cubic Ir₇Ti in Fm3̄m, cubic
functional: DFT (PBEsol)
lowest optical phonon at the zone centre (negative if imaginary): 104.1 cm⁻¹

tetragonal CaPdSn in P4/nmm, tetragonal
functional: r2SCAN meta-GGA
lowest optical phonon at the zone centre (negative if imaginary): 42.86 cm⁻¹

orthorhombic Cd₂HgSeTe₂ in Imm2, orthorhombic
functional: PET-OMAD-S (machine-learned potential)
lowest optical phonon at the zone centre (negative if imaginary): 24.76 cm⁻¹
mean lattice thermal conductivity at 300 K: 1.187 W/(m K)
mean lattice thermal conductivity at 300 K with a single isotope of each element: 1.192 W/(m K)

rhombohedral GaLaPd₂ in R3̄m, rhombohedral
functional: PET-OMat-S (machine-learned potential)
lowest optical phonon at the zone centre (negative if imaginary): 82.95 cm⁻¹